Calculations on orthorhombic BiFeO$_6$PbTi (space group Imm2) with BLYP yield a magnetic moment of 0.50 μB per atom.
With DFT (PBEsol), we obtain for a (001) film of Co (about 14 Å thick) a magnetic moment of 1.65 μB per atom.
With PW91, we obtain for the (111) facet of Ni (10.0 Å thick film) a magnetic moment of 0.64 μB per atom.
Calculations on the (010) facet of orthorhombic CoMnSi (space group Pnma) (3.5 Å thick film) with DFT-LDA yield a magnetic moment of 1.30 μB per atom.
With LAK, we obtain for Bi2FeAlO6 (space group #146) a magnetic moment of 0.50 μB per atom.
With DFT (PBE), we obtain for the (110) facet of orthorhombic CoMnNiPd (space group Pmm2) (6.3 Å thick film) a magnetic moment of 1.65 μB per atom.
Calculations on the (11$\bar{2}$0) facet of rhombohedral CdMnSe$_2$ (space group R3m) (4.3 Å thick film) with DFT (PBEsol) yield a magnetic moment of 1.25 μB per atom.
With PBE+U, we obtain for HfNbV2O8 (space group Pmmm) a magnetic moment of 0.25 μB per atom.